| compound | system | theory | remark | C_Q(²H) [MHz] | quadrupole asymmetry parameter η |
|---|---|---|---|---|---|
| reduced-density amorphous InGaZnO4 (ρ = 5.24 g cm⁻³) | H atom (of a hydroxyl; nearest O at 0.968 and 2.41 Å; its O has Ga at 1.96 Å (which has 5 O), Zn at 1.98 Å (4 O)) at interstitial H (charge -1; as a hydroxyl; nearest metals Ga at 2.4 Å, Zn at 2.5 Å, Ga at 3.1 Å, Ga at 3.6 Å and Zn at 3.6 Å) | HSE06 on r2SCAN geometries | such values missed their lab check, which had only other elements; a learned potential made the glass; it may ionize in a larger cell; metals trap two of the electrons, and in HSE06 such forms are almost never as stable as charge +1; includes a lasting rearrangement of the glass | 0.293 | 0.06 |